At the ωB97M-V//ωB97X-D3(BJ) level, the gas-phase dissociation Sn(iPr)(NMe2)⁺ → Sn(NMe2)⁺ + iPr (remark: not checked against measurements) shows a fragmentation energy at 0 K of 1.14 eV.

According to r2SCAN meta-GGA, a Zn atom (bonded to 4 O; 3.97 Å from the defect) at an O vacancy (charge +2; the missing O was bonded to 2 In and 2 Zn; nearest metals Zn at 2.1 Å, In at 2.1 Å, In at 2.5 Å, Zn at 2.7 Å and Zn at 3.3 Å) in amorphous indium gallium zinc oxide with an atomic ratio of In:Ga:Zn = 1:1:2 (remark: such values missed their lab check; a learned potential made the glass) has a nuclear quadrupole coupling constant C_Q of ⁶⁷Zn of -18.6 MHz and a η$_{Q}$ of 0.43.

At the RPBE on r2SCAN+rVV10 geometries level, FE Hf$_{0.5}$Zr$_{0.5}$O$_{2}$(111) (Pca2_1) between (111)-oriented rhodium plates with no voltage across them (6 cation planes thick, ordered alloy, fcc Rh strained to fit the film, abrupt single-domain model, polarization counted from cubic fluorite, polarized from bottom to top, with one O vacancy just under cation plane 6 from the bottom (by its place in the cubic fluorite), on a site that is threefold in the bulk, one per 45 Å², neutral cell) (remark: not checked against measurements) shows a vacancy creation energy referred to O$_{2}$ at 0 K, with no correction of 4.09 eV.

According to transition-state theory on HSE06-D3(BJ)//r2SCAN+rVV10, the reaction Si2H6(g) + H* → SiH3* + SiH4(g) (exchange with a surface group; the molecule's Si atom gives one of its own H atoms to the leaving group, and takes the surface's) at a surface Ge atom next to Si on H-terminated Si(001)-(2×1) (A = 2.36 nm² per surface cell) (remark: not checked against measurements; a higher saddle may lie on the way) has a log10(rate/s⁻¹) per free site from the gas at 1 Torr, 400 °C of -8.1, a log10(rate/s⁻¹) per free site from the gas at 1 Torr, 600 °C of -5.5, a log10(rate/s⁻¹) per free site from the gas at 1 Torr, 800 °C of -3.8, a log10(rate/s⁻¹) per free site from the gas at 1 Torr, 1000 °C of -2.6, a log10 of the surface reaction rate constant in s⁻¹, starting from the adsorbed state, at 400 °C of -1.1 and a log10 of the surface reaction rate constant in s⁻¹, starting from the adsorbed state, at 600 °C of 2.1.

At the CCSD(T)//ωB97X-D3(BJ) level, the gas-phase silylation RhCp(CO)2 + SiH4 → Rh(SiH3)(CO)2 + CpH (remark: not checked against measurements) shows a reaction enthalpy ΔH$_{r}$ (298 K) of 138.7 kJ/mol.

According to HSE06 on r2SCAN geometries, a Ga atom (bonded to 4 O; 3.94 Å from the defect) at interstitial H (charge -1; as H on metal; nearest metals Zn at 1.6 Å, Zn at 1.7 Å, In at 2.6 Å, Ga at 2.9 Å and Zn at 3.2 Å) in amorphous indium gallium zinc oxide with an atomic ratio of In:Ga:Zn = 2:1:1 (remark: such values missed their lab check; a learned potential made the glass; usually not the lowest form at this charge; includes a lasting rearrangement of the glass) has a ⁷¹Ga quadrupole coupling constant (C_Q) of 21.9 MHz.

At the r2SCAN+rVV10 level, H2Se adsorbed on bare Co(0001) (coverage 1.19 per nm², intact) (remark: a lower site may have been missed; at best metastable, as a reacted form is lower in r2SCAN+rVV10) shows a length of the shortest adsorbate-to-surface Se-Co bond of 2.39 angstrom and a largest change in selenium-hydrogen bond length on adsorption of 0.027 angstrom.

At the RPBE on r2SCAN geometries level, C on Si's site at the stacking fault on (001) in TiSi2 in Fddd (with a shift of 1/4[110], axes b < a < c) (remark: not checked against measurements; a lower structure may be missing) shows a ΔE$_{seg}$ (site adjacent to the fault plane, nearest position, negative = segregation favored) of -0.493 eV.

At the r2SCAN meta-GGA level, a Ga atom (bonded to 4 O; 4.00 Å from the defect) at interstitial H (charge +1; as a hydroxyl; nearest metals Ga at 2.3 Å, In at 2.8 Å, In at 2.9 Å, In at 3.2 Å and In at 3.3 Å) in low-density a-InGaZnO$_{4}$ (ρ = 5.53 g/cm³) (remark: not checked against measurements; a learned potential made the glass; without the cell's charged background, about 0.2 eV higher per unit of positive charge; with the core hole its sign may differ) shows an initial-state chemical shift of the Ga 1s binding energy from its mean in the defect-free film of 0.06 eV and an initial-state chemical shift of the Ga 1s XPS binding energy from the same atom's defect-free value of 0.11 eV.

At the PBE0-D3(BJ)//ωB97X-D3(BJ) level, the gas-phase ion-pair formation e⁻ + HfCpH2 → HfCpH⁺ + H⁻ + e⁻ (remark: not checked against measurements) shows a thermochemical reaction threshold ΔE(0 K) of 8.57 eV.

At the r2SCAN with HSE06 band edges level, Be-site B in wurtzite BeO (remark: the host's gap may be too narrow; this method missed its lab check) shows a (+/-) defect level above the top of the valence band of 7.53 eV and a (+/-) defect level below the bottom of the conduction band of 2.04 eV.

At the B2GP-PLYP-D3(BJ)//ωB97X-D3(BJ) level, the splitting of BI(g) into atomic boron and atomic iodine (remark: not checked against measurements) shows a D_0 of 3.31 eV.